Simulation summary

Q: What does DFT-r2SCAN give for Zr2C (Fd-3m) (on the lattice of Ti2C)?
A: The mean distance to the nearest neighbour is 2.169 Å and the mean distance from the Zr site to its 3 nearest neighbours is 2.169 Å.

Q: What does DFT-r2SCAN give for α-B (R-3m, rhombohedral) (+2.25% strain along [11-20], no Poisson relaxation)?
A: The mean distance to the nearest neighbour is 1.725 Å, the shortest distance from B to its first shell of neighbours is 1.669 Å and the longest distance from B to its first shell of neighbours is 2.104 Å.

Q: What does DFT-r2SCAN give for tetragonal AlB2N2P (I-4m2, tetragonal) (+3% strain along [110], no Poisson relaxation)?
A: The mean distance to the nearest neighbour is 1.795 Å, the shortest distance from B to its first shell of neighbours is 1.744 Å and the longest distance from B to its first shell of neighbours is 1.921 Å.

Q: What does DFT-r2SCAN give for trigonal Ga2Al2AsBi3 (P3m1, trigonal) (same cell size and shape as Ga2Al2AsSb3)?
A: The mean distance to the nearest neighbour is 2.580 Å and the mean distance from the Bi site to its 4 nearest neighbours is 2.656 Å.

Q: What does DFT-r2SCAN give for α-FeSi2 (under biaxial strain of -2.4% in the (001) plane, other dimensions fixed)?
A: The mean distance to the nearest neighbour is 2.316 Å, the shortest distance from Fe to its first shell of neighbours is 2.317 Å and the longest distance from Fe to its first shell of neighbours is 2.317 Å.

Task: estimate the DFT-r2SCAN result for rhombohedral Y2SiSe (R-3m, rhombohedral) (same cell size and shape as Sc2SiSe).
Answer: mean distance to the nearest neighbour 2.730 Å and mean distance from the Y site to its 6 nearest neighbours 2.744 Å

Q: What does DFT-r2SCAN give for CsKAg2ZrS4 (P2) (+2.4% biaxial strain in the (010) plane, other dimensions held)?
A: The mean distance to the nearest neighbour is 2.720 Å, the shortest distance from S to its first shell of neighbours is 2.425 Å and the longest distance from S to its first shell of neighbours is 2.637 Å.

Task: estimate the r2SCAN+D3(BJ) result for rhombohedral As2SSe2 (R-3m, rhombohedral) (under biaxial strain of +3% in the (0001) plane, other dimensions fixed).
Answer: mean distance to the nearest neighbour 2.654 Å, shortest distance from Se to its first shell of neighbours 2.634 Å and longest distance from Se to its first shell of neighbours 2.634 Å

Q: What does r2SCAN+D3(BJ) give for Se4O9 (R-3) (-3% biaxial strain in the (0001) plane, other dimensions held)?
A: The mean distance to the nearest neighbour is 1.732 Å, the shortest distance from Se to its first shell of neighbours is 1.696 Å and the longest distance from Se to its first shell of neighbours is 1.863 Å.

Task: estimate the DFT-HSE06 result for rhombohedral BaGeF6 (R-3m, rhombohedral) (same cell size and shape as BaSiF6).
Answer: mean distance to the nearest neighbour 1.914 Å and mean distance from the Ge site to its 6 nearest neighbours 1.795 Å

Q: What does DFT-r2SCAN give for tetragonal Ag2ScBO4 (I-4, tetragonal) (applied [100]–[001] shear of +3.6%)?
A: The mean distance to the nearest neighbour is 1.764 Å, the shortest distance from B to its first shell of neighbours is 1.483 Å and the longest distance from B to its first shell of neighbours is 1.485 Å.

Q: What does DFT-r2SCAN give for rhombohedral InScO3 (R32, rhombohedral) (same cell size and shape as InGaO3)?
A: The mean distance to the nearest neighbour is 2.032 Å and the mean distance from the Sc site to its 6 nearest neighbours is 2.070 Å.

Q: What does r2SCAN+rVV10 give for Sc4Te3 (R-3m) (on the lattice of Sc4Se3)?
A: The mean distance to the nearest neighbour is 2.734 Å and the mean distance from the Te site to its 6 nearest neighbours is 2.741 Å.

Q: What does DFT-r2SCAN give for monoclinic Mg2Zn4S3Se3 (P2/m, monoclinic) (same cell size and shape as Mg2Cd4S3Se3)?
A: The mean distance to the nearest neighbour is 2.562 Å and the mean distance from the Zn site to its 6 nearest neighbours is 2.757 Å.

Q: What does DFT-r2SCAN give for rhombohedral Ge9C (R3m, rhombohedral) (same cell size and shape as Si9C)?
A: The mean distance to the nearest neighbour is 2.227 Å and the mean distance from the Ge site to its first shell of neighbours is 2.296 Å.

Q: What does DFT-r2SCAN give for monoclinic K2PbSTe (P21/m, monoclinic) (applied [100]–[010] shear of +3.6%)?
A: The mean distance to the nearest neighbour is 2.893 Å, the shortest distance from Pb to its first shell of neighbours is 2.564 Å and the longest distance from Pb to its first shell of neighbours is 2.564 Å.

Q: What does DFT-PBEsol give for Ga2Zn (C2/m) (remark: doubtful)?
A: The mean distance to the nearest neighbour is 2.700 Å and the lattice constant c is 7.441 Å.

Task: estimate the DFT-HSE06 result for tetragonal Ca4ZnO5 (I4, tetragonal) (applied [001]–[110] shear of +3.6%).
Answer: mean distance to the nearest neighbour 2.241 Å, shortest distance from Zn to its first shell of neighbours 2.049 Å and longest distance from Zn to its first shell of neighbours 2.279 Å

Q: What does DFT-r2SCAN give for rhombohedral AlBN2 (R3m, rhombohedral) (+1.5% strain along [0001], no Poisson relaxation)?
A: The mean distance to the nearest neighbour is 1.664 Å, the shortest distance from Al to its first shell of neighbours is 1.806 Å and the longest distance from Al to its first shell of neighbours is 1.901 Å.

Q: What does DFT-r2SCAN give for tetragonal ordered Mg0.5Zn0.5O (P-4m2, tetragonal) (+2% strain along [001], no Poisson relaxation)?
A: The mean distance to the nearest neighbour is 1.980 Å, the shortest distance from Mg to its first shell of neighbours is 1.975 Å and the longest distance from Mg to its first shell of neighbours is 1.975 Å.

Q: What does DFT-HSE06 give for ZnSnO3 (Amm2) (on the lattice of ZnGeO3)?
A: The mean distance to the nearest neighbour is 1.898 Å and the mean distance from the Sn site to its 4 nearest neighbours is 1.891 Å.

Q: What does DFT-r2SCAN give for monoclinic Cu5In (C2/m, monoclinic) (under biaxial strain of +3% in the (001) plane, other dimensions fixed)?
A: The mean distance to the nearest neighbour is 2.604 Å, the shortest distance from Cu to its first shell of neighbours is 2.582 Å and the longest distance from Cu to its first shell of neighbours is 3.041 Å.

Task: estimate the DFT-r2SCAN result for monoclinic Cd2Sn2As2BiSb (C2, monoclinic) (+2.4% strain along [100], no Poisson relaxation).
Answer: mean distance to the nearest neighbour 2.730 Å, shortest distance from Bi to its first shell of neighbours 2.906 Å and longest distance from Bi to its first shell of neighbours 2.912 Å

Task: estimate the DFT-r2SCAN result for rock-salt ZrN (under biaxial strain of +1.6% in the (110) plane, other dimensions fixed).
Answer: mean distance to the nearest neighbour 2.312 Å, shortest distance from N to its first shell of neighbours 2.312 Å and longest distance from N to its first shell of neighbours 2.330 Å

Task: estimate the DFT-r2SCAN result for monoclinic TaTiC (Cm, monoclinic) (same cell size and shape as TaVC).
Answer: mean distance to the nearest neighbour 2.077 Å and mean distance from the Ti site to its 3 nearest neighbours 2.086 Å

Task: estimate the DFT-r2SCAN result for rhombohedral ordered Mg0.4Cd0.6Se (R-3m, rhombohedral) (same cell size and shape as Mg2Cd3S5).
Answer: mean distance to the nearest neighbour 2.670 Å and mean distance from the Se site to its 6 nearest neighbours 2.681 Å

Q: What does r2SCAN+D3(BJ) give for 1T-NbTe2 (P-3m1, trigonal) (+2.25% strain along [11-20], no Poisson relaxation)?
A: The mean distance to the nearest neighbour is 2.797 Å, the shortest distance from Nb to its first shell of neighbours is 2.797 Å and the longest distance from Nb to its first shell of neighbours is 2.809 Å.

Task: estimate the DFT-r2SCAN result for monoclinic VNi (P2/m, monoclinic) (same cell size and shape as VRh).
Answer: mean distance to the nearest neighbour 2.531 Å and mean distance from the Ni site to its first shell of neighbours 2.700 Å

Task: estimate the DFT-HSE06 result for orthorhombic Rb2Li4PSb (Pmm2, orthorhombic) (same cell size and shape as Cs2Li4PSb).
Answer: mean distance to the nearest neighbour 2.821 Å and mean distance from the Rb site to its first shell of neighbours 4.043 Å

Q: What does DFT-r2SCAN give for Ga5P2As2Sb (R3m) (+1% biaxial strain in the (10-10) plane, other dimensions held)?
A: The mean distance to the nearest neighbour is 2.433 Å, the shortest distance from Ga to its first shell of neighbours is 2.367 Å and the longest distance from Ga to its first shell of neighbours is 2.668 Å.

Q: What does DFT-r2SCAN give for hexagonal LaAlGe (P6/mmm, hexagonal) (same cell size and shape as LaGaGe)?
A: The mean distance to the nearest neighbour is 2.761 Å and the mean distance from the Al site to its 3 nearest neighbours is 2.503 Å.

Task: estimate the DFT-HSE06 result for monoclinic WAlO4 (C2/m, monoclinic) (applied [100]–[010] shear of +4.5%).
Answer: mean distance to the nearest neighbour 1.887 Å, shortest distance from Al to its first shell of neighbours 1.875 Å and longest distance from Al to its first shell of neighbours 1.944 Å